DFT results

formula; system; functional; remark; piezoelectric constant d33 [pm/V]; piezoelectric constant d31 [pm/V]; piezoelectric constant d15 [pm/V]; piezoelectric constant d33,f of a clamped film (along c) [pm/V]
wurtzite Al0.75Sc0.25N doped with Ca on 6.25% of cation sites and charge-compensated by vacancies on 2.08% of the N sites; 0 GPa, Al33Sc12Ca3N47 quasirandom supercell, single configuration, one polar domain; DFT-LDA; the same calculation in r2SCAN+rVV10 missed its lab check; 24.1; -8.9; -3.9; 13.36